DFT results

Ir(SO<sub>4</sub>)<sub>2</sub> [C2/m, no. 12]; r²SCAN+rVV10; largest spin moment within a sphere 0.44 μB
BeAl<sub>2</sub>S<sub>4</sub> [I-4, no. 82]; HSE; calculated band gap 3.9 eV
Na<sub>3</sub>Cd<sub>2</sub>PtO<sub>6</sub> [C2/m, no. 12]; HSE; sizes of the largest moments within atomic spheres (Pt) 0.38 μB; sizes of the largest moments within atomic spheres (O) 0.13 μB
Au<sub>6</sub>ZnAl<sub>2</sub> [Fmmm, no. 69]; r²SCAN; resistivity times mean free path along worst axis 10.3 ×10⁻¹⁶ Ω m²
Tl<sub>2</sub>CaUSe<sub>4</sub> [P2/m, no. 10]; r²SCAN+rVV10; formation energy -1.3 eV/atom
NbWZn<sub>4</sub> [F-43m, no. 216]; r²SCAN; mean Bader charge (Nb) 0.94 e; mean Bader charge (W) -0.12 e; mean Bader charge (Zn) -0.20 e
Fe<sub>2</sub>Pt<sub>9</sub>Au [P4/mmm, no. 123]; r²SCAN; volume 15 Å³/atom
Ba<sub>4</sub>Ti<sub>2</sub>IrO<sub>10</sub> [Cmce, no. 64]; r²SCAN; electron density of states mass 11 m_e; effective density of conduction states at 300 K 8.7e+20 per cm³; distance to the next conduction band of its spin 0.00 eV; hole mass 50 m_e; hole density of states mass 12 m_e; effective density of valence states at 300 K 1.1e+21 per cm³
Cu2IBr3 [Pm]; HSE; sizes of the largest moments within atomic spheres (Cu) 0.56 μB; sizes of the largest moments within atomic spheres (I) 0.17 μB; sizes of the largest moments within atomic spheres (Br) 0.15 μB
TiAgIn<sub>2</sub> [P4/mmm, no. 123]; r²SCAN; resistivity times mean free path along worst axis 29.7 ×10⁻¹⁶ Ω m²
C<sub>11</sub>H<sub>19</sub>Cl<sub>2</sub>NO<sub>3</sub>RuS<sub>2</sub> [P-1, no. 2]; r²SCAN+rVV10; mean Bader basin volume (N) 11.8 Å³; mean Bader basin volume (H) 6.1 Å³; mean Bader basin volume (Ru) 13.5 Å³; mean Bader basin volume (C) 10.4 Å³; mean Bader basin volume (O) 16.8 Å³; mean Bader basin volume (S) 10.6 Å³
PTO (PbTiO<sub>3</sub>) [Imma, no. 74]; r²SCAN; hole mass (along b) 0.50 m_e; hole mass (along a) 0.52 m_e; hole mass (along c) 0.56 m_e